{"compound": "a-InGaO (In:Ga = 1:5)", "system": "Ga atom (bonded to 4 O at 1.80 to 1.85 Å), melt-quench model no. 4, without defects", "method": "r2SCAN meta-GGA", "remark": "such values missed their lab check; a learned potential made the glass", "⁷¹Ga QCC (C_Q) [MHz]": 5.2, "η (EFG)": 0.76}
{"compound": "amorphous Ga-Zn oxide (Ga:Zn = 5:1)", "system": "Ga atom (bonded to 5 O at 1.89 to 1.97 Å), defect-free, quenched sample 3", "method": "HSE06 on r2SCAN geometries", "remark": "such values missed their lab check; a learned potential made the glass", "⁷¹Ga QCC (C_Q) [MHz]": 18.2}
{"compound": "a-GaZnO (Ga:Zn = 2:1)", "system": "Ga atom (bonded to 4 O; 2.51 Å from the defect) at interstitial H (charge -1; as H on metal; nearest metals Ga at 1.5 Å, Ga at 2.5 Å, Ga at 2.8 Å, Ga at 3.0 Å and Ga at 3.1 Å)", "method": "LAK on r2SCAN geometries", "remark": "such values missed their lab check; a learned potential made the glass; usually not the lowest form at this charge", "⁷¹Ga QCC (C_Q) [MHz]": -7.4}